DFT results

crystal	space group	case	theory	remark	result
NbCuAl	#107	(100) facet, slab thickness = 8.6 Å	HISS	-	density of states within about 0.2 eV of the Fermi level 0.195 states/eV per atom
WPt3Ni	-	thin film exposing the (010) face, thickness t ≈ 14 Å (ordered-cell indices)	HSE06 hybrid DFT	-	density of states within about 0.2 eV of the Fermi level 0.568 states/eV per atom
RhPdAs	#129	(100) facet, slab thickness = 5.8 Å	HSE06 hybrid DFT	-	density of states within about 0.2 eV of the Fermi level 0.344 states/eV per atom
Ti6CBi2	#139	-	DFT (PBEsol)	doubtful: the average over energy may be far from the value at the Fermi level itself, and can even change the other way	density of states within about 0.2 eV of the Fermi level 1.019 states/eV per atom
TaW2Mo	#216	(110) facet, slab thickness = 6.7 Å	HLE17	-	density of states within about 0.2 eV of the Fermi level 1.070 states/eV per atom
RuCo4Al5	P4/mmm	(110) surface, 8.1 Å film	HSEsol	-	density of states within about 0.2 eV of the Fermi level 0.377 states/eV per atom
CaZnSn	#62	(001) facet, slab thickness = 11.9 Å	AM05	-	density of states within about 0.2 eV of the Fermi level 0.233 states/eV per atom
Ni3Ti-type ZrPd3	-	(0001) facet, slab thickness = 16.1 Å	DFT (PBEsol)	-	density of states within about 0.2 eV of the Fermi level 0.171 states/eV per atom
TaCrGe	P-62m	-	r2SCAN meta-GGA	-	density of states within about 0.2 eV of the Fermi level 0.562 states/eV per atom; shear modulus (Hill average) 110.1 GPa; Young's modulus (Hill average) 283.9 GPa; elastic constant C11 352.8 GPa; elastic constant C12 162.2 GPa; elastic constant C13 169.7 GPa
SrCuMnGe2	#119	(100) facet, slab thickness = 4.2 Å	r2SCAN meta-GGA	-	density of states within about 0.2 eV of the Fermi level 0.295 states/eV per atom; spin polarisation near the Fermi level 90.59 %; largest spin moment on one atom 3.928 μB
GdRu2B2	#70	-	r2SCAN meta-GGA	-	density of states within about 0.2 eV of the Fermi level 0.344 states/eV per atom; spin polarisation near the Fermi level 6.89 %; largest spin moment on one atom 6.808 μB
Ta3Mo5	#139	(100) facet, slab thickness = 6.7 Å	HSE06 hybrid DFT	-	density of states within about 0.2 eV of the Fermi level 0.878 states/eV per atom